DFT results

When Li₄Zn₃ in I4/mmm, #139 (in the unit cell of Ag₄Zn₃) is calculated with DFT-LDA, the computed band gap is 0.00 eV.
When Y2GaAlN4 in C2/m (+1% uniaxial strain along [010]) is calculated with PET-OMAD-S (machine-learned potential), the volume is 11.5 Å³/atom.
We ran HSEsol on YLuSi₂ in Amm2, #38 and found that its computed band gap is 0.00 eV.
Experiment gives Ni (fcc, Fm-3m) an ordered moment of 0.6 μB (for Ni, 0 K, neutron diffraction). We ran DFT-LDA on hcp Ni in P6₃/mmc, #194 and found that its density of states within about 0.2 eV of the Fermi level is 1.935 states/eV per atom, its spin polarisation near the Fermi level is -82.19 % and its largest spin moment on one atom is 0.615 μB.